compound; space group; case; method; remark; ΔE_sub [eV]
magnesium cadmium zinc selenide MgCd₆ZnSe₈; P4̄2m; antimony substituting for selenium (next to 3 Cd and 1 Mg), 1 in 16; r²SCAN+D4; doubtful; 2.67
tetradymite-type Sb₂SeTe₂; -; molybdenum substituting for antimony, 1 in 14; rVV10; -; 0.81